[GGA-PBEsol] orthorhombic MnFePtPd [No. 47]: max. atomic spin moment ms = 3.414 Bohr magnetons
[GGA-PBE] trigonal MnHgS₂ [No. 156], constrained to the CdHgS₂ lattice: max. atomic spin moment ms = 4.236 Bohr magnetons
[r2SCAN meta-GGA] tetragonal Sr₂FeSb₂O₆ [No. 139]: max. atomic spin moment ms = 3.910 Bohr magnetons
[PBEsol+U] rhombohedral ScBi₂FeO₆ [No. 146], uniaxially strained by +2.4% along [0001]: max. atomic spin moment ms = 4.184 Bohr magnetons